DFT results

the water-solvated [Ge(OH)2(H2O)] complex (trigonal pyramidal, S = 0) was studied in B3LYP-D4/C-PCM with no outer waters, where its O–H bond length for the most positively charged H equals 0.973 angstrom, its zero-point energy equals 131.6 kJ mol⁻¹ and its coordination number of Ge equals 3.